Simulation summary

Within EAM (force field), Mg3Cu5 (space group Amm2) is found to have an incompressibility of 92 GPa.
Within r2SCAN meta-GGA, Cd2HgS3 (space group Cmc21) is found to have a mixing energy relative to CdS and HgS in the P63mc structure of 2.648 meV atom⁻¹.
The (010) surface of CaSn (space group Cmcm) (22.6 Å film) was studied in DFT-LDA, where its electronic density of states near the Fermi level (within about 0.2 eV) equals 0.460 states/eV per atom.
Within WC, PtPd3Ge2Si2 (space group Pm) is found to have an electronic density of states near the Fermi level (within about 0.4 eV) of 0.269 states/eV per atom.
A neutral W vacancy (site 2 of 2) in a sheet of W2MoS6 (27-atom cell, from the pure elements) was studied in revPBE (remark: doubtful: it includes the strain energy of another functional's geometry), where its formation enthalpy equals 6.69 eV.
In experiments on In (phase not stated), the work function is 4.12 eV (polycrystal or average over low-index faces). The (001) surface of In (space group Im-3m) (9.5 Å film) was studied in DFT (PBE), where its workfunction equals 3.85 eV.
Within DFT (PBE), W2TaMo (space group Ama2) (remark: doubtful: it includes the strain energy of another functional's geometry) is found to have a formation energy from the elements of 0.10 eV atom⁻¹.
Within DFT (PBEsol), the (0001) surface of hexagonal LaCl3 (10.8 Å film) is found to have a VBM depth below vacuum of 6.88 eV.
Within HSE06@PBE, an atomically thin sheet of BN (space group P-6m2) (3 layers) is found to have a VBM depth below vacuum of 6.59 eV.
A nitrogen atom occupying an oxygen lattice site (NO) (site 3 of 5) in HfWO5 (space group Pm) (under +2% of biaxial strain in the (100) plane (on the ordered crystal's own axes), 10% N) was studied in DFT (PBE), where its cell parameter a equals 3.916 Å, its b-axis length equals 3.902 Å, its c-axis length equals 6.794 Å, its avg. dopant–NN distance (2 neighbors) equals 1.921 Å and its change in average atomic volume equals 0.411 %.
α′-Ag3In (space group Pm-3m) was studied in DFT-LDA (remark: doubtful), where its electronic density of states near the Fermi level (within about 0.2 eV) equals 0.319 states/eV per atom.
Within r2SCAN meta-GGA, an atomically thin sheet of GeS is found to have a VBM depth below vacuum of 5.18 eV.
An atomically thin sheet of SiSSe (space group P3m1) (2 layers) was studied in r2SCAN+rVV10, where its energy of cleavage equals 0.30 J/m2.
Within SevenNet-0 (machine-learned potential), the neutral lithium interstitial (Li_i) in CuAu-I In0.5Al0.5As (32-atom cell, from the pure elements) is found to have a formation enthalpy of -0.49 eV.
Within DFT (PBE), the (100) surface of Rb2CdCl4 (space group I4/mmm) (10.4 Å film) (remark: doubtful: it includes the strain energy of another functional's geometry) is found to have a surface energy per unit area of 0.13 J/m2.
Within DFT (PBE), a cadmium atom occupying an aluminum lattice site (CdAl) in ScAlO3 (space group R3c) (1 in 8) is found to have a cell parameter a of 5.168 Å, a c-axis length of 13.68 Å, an avg. dopant–NN distance (6 neighbors) of 2.231 Å and a change in average atomic volume of 4.968 %.